At the r2SCAN level, the (10-10) facet of La1 Ni3 Zn2 in P6/mmm, hexagonal (remark: on the LaNi side of (10−10), next to La and Ni) shows a dissociative chemisorption energy of H2S with fragments on neighbouring sites at the r²SCAN level of -3.61 eV.